crystal & symmetry & method & result \\
\hline
CrRu$_{5}$Al$_{4}$ & P4/mmm & DFT (PBEsol) & C13 168.1 GPa; C33 356.9 GPa; C44 140.1 GPa; maximum local spin moment 1.127 Bohr magnetons; isotropic Poisson ratio (VRH) 0.276; v$_{L}$ (polycrystal) 6.816 km s⁻¹ \\
ZrCoCu$_{2}$ & I4/mmm & DFT (PBEsol) & C13 128.3 GPa; C33 231.7 GPa; C44 84.06 GPa; isotropic Poisson ratio (VRH) 0.362; v$_{L}$ (polycrystal) 5.207 km s⁻¹; transverse elastic wave velocity in the polycrystal 2.424 km s⁻¹ \\
MoNiCu & P-6m2 & DFT (PBEsol) & C13 124.2 GPa; C33 498.5 GPa; C44 77.84 GPa; isotropic Poisson ratio (VRH) 0.301; v$_{L}$ (polycrystal) 6.249 km s⁻¹; transverse elastic wave velocity in the polycrystal 3.336 km s⁻¹ \\
Nb$_{5}$CrMn$_{4}$ & P4/mmm & DFT (PBEsol) & C13 135.7 GPa; C33 428.9 GPa; C44 50.23 GPa; maximum local spin moment 0.246 Bohr magnetons; isotropic Poisson ratio (VRH) 0.346; v$_{L}$ (polycrystal) 6.241 km s⁻¹ \\